* breakdown of RuO(OH) already adsorbed on Al/Ru-terminated RuAl(110) into RuO* and OH*: harmonic transition-state theory on optB88-vdW//rev-vdW-DF2 (remark: the same calculation in rev-vdW-DF2 missed its lab check on barriers) log10 of the forward rate coefficient in s⁻¹ at 200 °C 6.4, log10 of the forward rate coefficient in s⁻¹ at 300 °C 7.6, log10 of the forward rate coefficient in s⁻¹ at 400 °C 8.4, log10(k_rev/s⁻¹) at 300 °C, per site at unit coverages 9.0
* elementary step *SiH₂Br → *SiHBr + *H over Sc/Si-terminated ScSi(010) (lattice parameters ordered c < a < b): harmonic transition-state theory on rev-vdW-DF2 (remark: this method missed its lab check on barriers; a bond is so stretched that an adsorbate may be little more than its pieces; the saddle has no imaginary mode on a rigid slab) log10 of the forward rate coefficient in s⁻¹ at 200 °C 6.0, log10 of the forward rate coefficient in s⁻¹ at 300 °C 7.3, log10 of the forward rate coefficient in s⁻¹ at 400 °C 8.2
* reaction Ru(cymene)(tmm)* → Ru(cyclo[C(CH(CH3)2)CHCHC(CH2)CHCH])(tmm)* + H* on Ru(0001) precovered with 7.5 O per nm², 1.59 nm² cell, cymene: p-cymene, tmm: trimethylenemethane: harmonic transition-state theory on optB88-vdW//rev-vdW-DF2 (remark: the same calculation in rev-vdW-DF2 missed its lab check on clean surfaces' barriers; the barrier may be too high, as the path starts above the reactants' lowest state; may be too fast, as any rise to the separated fragments isn't counted) log10 of the forward rate coefficient in s⁻¹ at 200 °C 3.4, log10 of the forward rate coefficient in s⁻¹ at 300 °C 4.9, log10 of the forward rate coefficient in s⁻¹ at 400 °C 6.0
* reaction HfH(cyclo[CCHCHCHCH])Cl* → HfHCl* + cyclo[CCHCHCHCH]* on Hf/N-terminated HfN(100): harmonic transition-state theory on rev-vdW-DF2 (remark: this method missed its lab check on barriers; DFT didn't follow the whole path) log10 of the forward rate coefficient in s⁻¹ at 200 °C -9.0, log10 of the forward rate coefficient in s⁻¹ at 300 °C -5.2, log10 of the forward rate coefficient in s⁻¹ at 400 °C -2.5, log10(k_rev/s⁻¹) at 300 °C, per site at unit coverages 7.7
* H elimination from adsorbed Rh(hfac)(CO)₂, Rh(hfac)(CO)₂* → Rh(CF₃C(O)CC(CF₃)O)(CO)₂* + H*, on Rh(211) at a NH precoverage of 5.6 nm⁻², 1.78 nm² cell, hfac: hexafluoroacetylacetonate: harmonic transition-state theory on r²SCAN+rVV10//rev-vdW-DF2 (remark: the same calculation in rev-vdW-DF2 missed its lab check on clean surfaces' barriers; the slab's lower magnetic state isn't used; may be too fast, as any rise to the separated fragments isn't counted) log10 of the forward rate coefficient in s⁻¹ at 200 °C 1.3, log10 of the forward rate coefficient in s⁻¹ at 300 °C 3.4, log10 of the forward rate coefficient in s⁻¹ at 400 °C 4.9, log10 of the reactive sticking coefficient at 300 °C, neglecting site blocking by the layer 0.0
* reaction HCl* → Cl* + H* on Si-terminated NiSi₂(111) precovered with 9.5 Cl per nm², 1.15 nm² surface supercell: harmonic transition-state theory on RPBE//rev-vdW-DF2 (remark: the surface itself rearranges; the layer rearranges into a higher form than its reference, and a lower one may exist) log10 of the forward rate coefficient in s⁻¹ at 200 °C -8.4, log10 of the forward rate coefficient in s⁻¹ at 300 °C -4.9, log10 of the forward rate coefficient in s⁻¹ at 400 °C -2.5, log10(k_rev/s⁻¹) at 300 °C, per site at unit coverages 2.9, log10 of the reactive sticking coefficient at 300 °C, neglecting site blocking by the layer -19.4
* the reaction Pt(CH2CHCH2)* → Pt* + CH2CHCH2* on Pt(111): harmonic transition-state theory on r²SCAN+rVV10//rev-vdW-DF2 (remark: the same calculation in rev-vdW-DF2 missed its lab check on barriers) log10 of the forward rate coefficient in s⁻¹ at 200 °C 5.9, log10 of the forward rate coefficient in s⁻¹ at 300 °C 7.0, log10 of the forward rate coefficient in s⁻¹ at 400 °C 7.8, log10(k_rev/s⁻¹) at 300 °C, per site at unit coverages 9.7
* elementary step Ta(CO)₂(ad) → Ta(CO)(ad) + CO(ad) on ε-TaN(101̄1) terminated by N atoms: harmonic transition-state theory on rev-vdW-DF2 (remark: this method missed its lab check on barriers) log10 of the forward rate coefficient in s⁻¹ at 200 °C 4.1, log10 of the forward rate coefficient in s⁻¹ at 300 °C 5.7, log10 of the forward rate coefficient in s⁻¹ at 400 °C 6.8
* H loss from adsorbed CH₃CH₂I to give CH₃CHI* and H* on Mo(110) after preadsorption of 2.3 C5H5 per nm², 1.75 nm² surface supercell: harmonic transition-state theory on RPBE//rev-vdW-DF2 (remark: only an estimate, as no saddle converged; may be too fast, as any rise to the separated fragments isn't counted; a reactant or product has no intact minimum; further bonds break past the saddle) log10 of the forward rate coefficient in s⁻¹ at 200 °C 4.1, log10 of the forward rate coefficient in s⁻¹ at 300 °C 5.5, log10 of the forward rate coefficient in s⁻¹ at 400 °C 6.5
* reaction Si₂H₆* → 2 SiH₃* on Si-terminated NbSi₂(101̄2) precovered with 9.1 Cl per nm², 1.53 nm² surface supercell: harmonic transition-state theory on optB88-vdW//rev-vdW-DF2 (remark: the same calculation in rev-vdW-DF2 missed its lab check on clean surfaces' barriers; the surface itself rearranges; the layer rearranges into a lower form than its reference; an adsorbed state may be short-lived; it may split as it lands; the layer has a lower arrangement that the search missed; counts from the reactant's rearranged layer; the top may be too high, as its layer is in a higher form than the reactant's; the search may have missed a lower arrangement of the layer; may include a further rebuilding of the surface; getting through the layer probably has a higher barrier; only an estimate, as no saddle converged) log10 of the forward rate coefficient in s⁻¹ at 200 °C -7.5, log10 of the forward rate coefficient in s⁻¹ at 300 °C -4.5, log10 of the forward rate coefficient in s⁻¹ at 400 °C -2.4
* Si₃H₈* → SiH₃SiH₂* + SiH₃* on MnP-type RhSi(011) (axes b < a < c), Si termination, 12.6 Si per nm² precoverage, 1.58 nm² surface supercell: harmonic transition-state theory on RPBE//rev-vdW-DF2 (remark: the search may have missed a lower arrangement of the layer; the reactant is unbound in this method, so this means little) log10 of the forward rate coefficient in s⁻¹ at 200 °C 2.4, log10 of the forward rate coefficient in s⁻¹ at 300 °C 4.1, log10 of the forward rate coefficient in s⁻¹ at 400 °C 5.3
* the reaction cyclo[CCH(O)CH2CH2CCHCH2CH2]* + O* → cyclo[CCCH2CH2CCH(O)CH2CH2]* + OH* on Ir(100): harmonic transition-state theory on r²SCAN+rVV10//rev-vdW-DF2 (remark: the same calculation in rev-vdW-DF2 missed its lab check on barriers) log10 of the forward rate constant in site⁻¹ s⁻¹ at 200 °C and unit coverages 2.5, log10 of the forward rate constant in site⁻¹ s⁻¹ at 300 °C and unit coverages 4.3, log10 of the forward rate constant in site⁻¹ s⁻¹ at 400 °C and unit coverages 5.6, log10(k_rev/s⁻¹) at 300 °C, per site at unit coverages -1.3
* reaction Al(dmap)(CH₃)* → Al(CH₃)* + dmap* on Al-terminated Ni₂Al₃(101̄1), dmap: 1-dimethylamino-2-propoxide: harmonic transition-state theory on r²SCAN+rVV10//rev-vdW-DF2 (remark: the same calculation in rev-vdW-DF2 missed its lab check on barriers; DFT didn't follow the whole path) log10 of the forward rate coefficient in s⁻¹ at 200 °C 1.7, log10 of the forward rate coefficient in s⁻¹ at 300 °C 3.6, log10 of the forward rate coefficient in s⁻¹ at 400 °C 4.9, log10(k_rev/s⁻¹) at 300 °C, per site at unit coverages 1.0
* C₂H₅* → CH₃CH* + H* on D0₂₃-ZrAl₃(110), Al-terminated: harmonic transition-state theory on optB88-vdW//rev-vdW-DF2 (remark: the same calculation in rev-vdW-DF2 missed its lab check on barriers) log10 of the forward rate coefficient in s⁻¹ at 200 °C 0.0, log10 of the forward rate coefficient in s⁻¹ at 300 °C 2.2, log10 of the forward rate coefficient in s⁻¹ at 400 °C 3.7, log10(k_rev/s⁻¹) at 300 °C, per site at unit coverages 0.9
* the reaction CH2CHCHC* → CHCHCHC* + H* on Al/Cu-terminated θ-CuAl2(101): harmonic transition-state theory on rev-vdW-DF2 (remark: this method missed its lab check on barriers; the surface itself rearranges) log10 of the forward rate coefficient in s⁻¹ at 200 °C 3.6, log10 of the forward rate coefficient in s⁻¹ at 300 °C 5.3, log10 of the forward rate coefficient in s⁻¹ at 400 °C 6.6
* surface reaction SiH₃Br* → SiH₃* + Br* over ZrSi₂(021), Si-terminated, axes c < a < b: harmonic transition-state theory on RPBE//rev-vdW-DF2 log10 of the forward rate coefficient in s⁻¹ at 200 °C 9.7, log10 of the forward rate coefficient in s⁻¹ at 300 °C 10.1, log10 of the forward rate coefficient in s⁻¹ at 400 °C 10.4, log10(k_rev/s⁻¹) at 300 °C, per site at unit coverages -1.5, log10 of the reactive uptake coefficient per gas-surface collision at T = 300 °C -6.8
* RuF₅(ads) → RuF₄(ads) + F(ads) over H-precovered (10.3 per nm²) Ru/Si-terminated RuSi(110) of the CsCl type, 0.97 nm² surface supercell: harmonic transition-state theory on optB88-vdW//rev-vdW-DF2 (remark: the same calculation in rev-vdW-DF2 missed its lab check on clean surfaces' barriers; the layer rearranges into a higher form than its reference, and a lower one may exist; it may split as it lands; the barrier may be far too high, as the path may not begin at the reactant's lowest pose; the barrier may be far too high, as the top wasn't joined to the reactant; no saddle, as the path falls straight to the products; may be too fast, as any rise to the separated fragments isn't counted) log10 of the forward rate coefficient in s⁻¹ at 200 °C 4.0, log10 of the forward rate coefficient in s⁻¹ at 300 °C 5.3, log10 of the forward rate coefficient in s⁻¹ at 400 °C 6.2
* reaction Sc(Me-amd)3* → Sc(Me-amd)2* + Me-amd* on Al/Sc-terminated Al3Sc(111) precovered with 2.0 Me-amd per nm², 2.03 nm² cell, Me-amd: N,N'-dimethylacetamidinate: harmonic transition-state theory on optB88-vdW//rev-vdW-DF2 (remark: the same calculation in rev-vdW-DF2 missed its lab check on clean surfaces' barriers; the layer rearranges into a higher form than its reference, and a lower one may exist; may be too fast, as any rise to the separated fragments isn't counted) log10 of the forward rate coefficient in s⁻¹ at 200 °C -1.3, log10 of the forward rate coefficient in s⁻¹ at 300 °C 0.4, log10 of the forward rate coefficient in s⁻¹ at 400 °C 1.6
* iodine loss from adsorbed SiIN(CH₃)₂ (SiIN(CH₃)₂* → SiN(CH₃)₂* + I*) on the Mo/Si-terminated (110) slab of tetragonal MoSi₂: harmonic transition-state theory on r²SCAN+rVV10//rev-vdW-DF2 (remark: the same calculation in rev-vdW-DF2 missed its lab check on barriers; an adsorbate has partly split; the saddle has no imaginary mode on a rigid slab) log10 of the forward rate coefficient in s⁻¹ at 200 °C 13.0, log10 of the forward rate coefficient in s⁻¹ at 300 °C 13.1, log10 of the forward rate coefficient in s⁻¹ at 400 °C 13.1
* MoI₄* + H* → MoI₃* + HI* on Si-terminated Mo₃Si(110) with a H precoverage of 14.8 per nm², 1.35 nm² surface supercell: harmonic transition-state theory on rev-vdW-DF2 (remark: this method missed its lab check on clean surfaces' barriers; the layer rearranges into a higher form than its reference, and a lower one may exist; an adsorbed state may be short-lived; the barrier may be far too high, as the path may not begin at the reactant's lowest pose; only an estimate, as no saddle converged; may be too fast, as any rise to the separated fragments isn't counted) log10 of the forward rate constant in site⁻¹ s⁻¹ at 200 °C and unit coverages -12.8, log10 of the forward rate constant in site⁻¹ s⁻¹ at 300 °C and unit coverages -8.1, log10 of the forward rate constant in site⁻¹ s⁻¹ at 400 °C and unit coverages -4.8
* Ni–ring bond cleavage in adsorbed Ni(cyclo[CCHCHCHCH]) on Ni(111), giving Ni* and cyclo[CCHCHCHCH]*: harmonic transition-state theory on optB88-vdW//rev-vdW-DF2 (remark: the same calculation in rev-vdW-DF2 missed its lab check on barriers; an adsorbate's ring lies on the surface, and has nearly left its metal; the saddle has no imaginary mode on a rigid slab) log10 of the forward rate coefficient in s⁻¹ at 200 °C 4.4, log10 of the forward rate coefficient in s⁻¹ at 300 °C 5.9, log10 of the forward rate coefficient in s⁻¹ at 400 °C 6.9
* SiH₃CH₃* → SiH₂CH₃* + H* step on Co/Si-terminated CoSi(100) carrying 1.3 preadsorbed N,N'-diisopropylacetamidinate (iPr-amd) ligands per nm², 1.56 nm² cell, iPr-amd: N,N'-diisopropylacetamidinate: harmonic transition-state theory on RPBE//rev-vdW-DF2 (remark: it may split as it lands) log10 of the forward rate coefficient in s⁻¹ at 200 °C 11.5, log10 of the forward rate coefficient in s⁻¹ at 300 °C 11.8, log10 of the forward rate coefficient in s⁻¹ at 400 °C 12.0
* CH₃OH* dissociation to CH₃O* + H* over Si-terminated HfSi(210) (lattice constants b < c < a): harmonic transition-state theory on RPBE//rev-vdW-DF2 log10 of the forward rate coefficient in s⁻¹ at 200 °C 8.5, log10 of the forward rate coefficient in s⁻¹ at 300 °C 9.3, log10 of the forward rate coefficient in s⁻¹ at 400 °C 9.8, log10(k_rev/s⁻¹) at 300 °C, per site at unit coverages 2.6, log10 of the reactive uptake coefficient per gas-surface collision at T = 300 °C -2.0
* Al(C₂H₅)₃Cl* dissociating to Al(C₂H₅)₃* + Cl* on Al/Cu-terminated η2-CuAl(001) (b < c < a): harmonic transition-state theory on r²SCAN+rVV10//rev-vdW-DF2 (remark: the same calculation in rev-vdW-DF2 missed its lab check on barriers; only an estimate, as no saddle converged) log10 of the forward rate coefficient in s⁻¹ at 200 °C 4.1, log10 of the forward rate coefficient in s⁻¹ at 300 °C 5.7, log10 of the forward rate coefficient in s⁻¹ at 400 °C 6.8, log10(k_rev/s⁻¹) at 300 °C, per site at unit coverages 3.5
* ring cleavage of surface-bound cyclo[C(CH₃)(NCH₃)N(CH₃)Si] to give the open-chain species SiC(CH₃)(NCH₃)₂* on Co(0001): harmonic transition-state theory on r²SCAN+rVV10//rev-vdW-DF2 (remark: the same calculation in rev-vdW-DF2 missed its lab check on barriers; an earlier saddle may be higher; only an estimate, as no saddle converged) log10 of the forward rate coefficient in s⁻¹ at 200 °C 7.2, log10 of the forward rate coefficient in s⁻¹ at 300 °C 8.1, log10 of the forward rate coefficient in s⁻¹ at 400 °C 8.8, log10 of the reverse rate constant in s⁻¹ at 300 °C 10.9
* W(CO)₃* → W(CO)₂* + CO* on W(110): harmonic transition-state theory on rev-vdW-DF2 (remark: this method missed its lab check on barriers; only an estimate, as no saddle converged) log10 of the forward rate coefficient in s⁻¹ at 200 °C 6.8, log10 of the forward rate coefficient in s⁻¹ at 300 °C 7.9, log10 of the forward rate coefficient in s⁻¹ at 400 °C 8.7, log10(k_rev/s⁻¹) at 300 °C, per site at unit coverages 6.6
* the reaction SiH2I2* → SiH2I* + I* on Ni-terminated δ-Ni2Si(100) (axes b < a < c) precovered with 22.9 Ni per nm², 1.05 nm² cell: harmonic transition-state theory on optB88-vdW//rev-vdW-DF2 (remark: the same calculation in rev-vdW-DF2 missed its lab check on clean surfaces' barriers; it may split as it lands; the saddle is mainly another motion than the bond's breaking; further bonds break past the saddle) log10 of the forward rate coefficient in s⁻¹ at 200 °C 12.1, log10 of the forward rate coefficient in s⁻¹ at 300 °C 12.2, log10 of the forward rate coefficient in s⁻¹ at 400 °C 12.2
* the reaction AlH3(N(CH3)3)* → AlH2(N(CH3)3)* + H* on Al-terminated Al3Ti(110) precovered with 7.1 CH3 per nm², 1.4 nm² cell: harmonic transition-state theory on RPBE//rev-vdW-DF2 (remark: an adsorbed state may be short-lived; the layer has a lower arrangement that the search missed; the layer rearranges into a higher form than its reference, and a lower one may exist; the search may have missed a lower arrangement of the layer; the layer is metastable; may be too fast, as any rise to the separated fragments isn't counted; the reactant is unbound in this method, so this means little) log10 of the forward rate coefficient in s⁻¹ at 200 °C 9.9, log10 of the forward rate coefficient in s⁻¹ at 300 °C 10.4, log10 of the forward rate coefficient in s⁻¹ at 400 °C 10.8
* the reaction Co(tmeda)Cl2* → CoCl2* + tmeda* on Si-terminated CoSi2(111) precovered with 6.1 I per nm², 1.49 nm² cell, tmeda: tetramethylethylenediamine: harmonic transition-state theory on r²SCAN+rVV10//rev-vdW-DF2 (remark: the same calculation in rev-vdW-DF2 missed its lab check on clean surfaces' barriers; an adsorbed state may be short-lived; the layer rearranges into a higher form than its reference, and a lower one may exist; the search may have missed a lower arrangement of the layer; getting through the layer probably has a higher barrier; may be too fast, as any rise to the separated fragments isn't counted) log10 of the forward rate coefficient in s⁻¹ at 200 °C 13.0, log10 of the forward rate coefficient in s⁻¹ at 300 °C 13.1, log10 of the forward rate coefficient in s⁻¹ at 400 °C 13.1
* Si₃H₈* + F* → SiH₃SiH₂SiH₂* + HF* on Si-terminated tetragonal WSi₂(112) at a precoverage of 14.5 F/nm², 1.24 nm² surface supercell: harmonic transition-state theory on rev-vdW-DF2 (remark: this method missed its lab check on clean surfaces' barriers; the surface itself rearranges; the layer rearranges into a lower form than its reference; the layer has a lower arrangement that the search missed; may include a further rebuilding of the surface) log10 of the forward rate constant in site⁻¹ s⁻¹ at 200 °C and unit coverages -8.0, log10 of the forward rate constant in site⁻¹ s⁻¹ at 300 °C and unit coverages -4.5, log10 of the forward rate constant in site⁻¹ s⁻¹ at 400 °C and unit coverages -2.1
* the reaction SiH3Cl* → SiH2Cl* + H* on Si-terminated IrSi(011) (axes b < a < c) precovered with 10.2 F per nm², 1.57 nm² cell: harmonic transition-state theory on RPBE//rev-vdW-DF2 (remark: the surface itself rearranges; the layer rearranges into a lower form than its reference; an adsorbed state may be short-lived; it may split as it lands; the layer has a lower arrangement that the search missed; the saddle has no imaginary mode on a rigid slab; counts from the reactant's rearranged layer; the top may be too high, as its layer is in a higher form than the reactant's; the search may have missed a lower arrangement of the layer; may include a further rebuilding of the surface; DFT didn't follow the whole path; may be too fast, as any rise to the separated fragments isn't counted; the reactant is unbound in this method, so this means little) log10 of the forward rate coefficient in s⁻¹ at 200 °C 7.4, log10 of the forward rate coefficient in s⁻¹ at 300 °C 8.1, log10 of the forward rate coefficient in s⁻¹ at 400 °C 8.7
* reaction Ni(iPr-amd)2* → Ni(CH3CH(CH3)NC(CH2)NCH(CH3)CH3)(iPr-amd)* + H* on Ni/Si-terminated NiSi(111) precovered with 3.9 Cl per nm², 1.54 nm² cell, iPr-amd: N,N'-diisopropylacetamidinate: harmonic transition-state theory on r²SCAN+rVV10//rev-vdW-DF2 (remark: the same calculation in rev-vdW-DF2 missed its lab check on clean surfaces' barriers; the surface itself rearranges; the layer rearranges into a higher form than its reference, and a lower one may exist; an adsorbed state may be short-lived; the saddle has no imaginary mode on a rigid slab; the search may have missed a lower arrangement of the layer; may be too fast, as any rise to the separated fragments isn't counted) log10 of the forward rate coefficient in s⁻¹ at 200 °C -1.7, log10 of the forward rate coefficient in s⁻¹ at 300 °C 0.8, log10 of the forward rate coefficient in s⁻¹ at 400 °C 2.5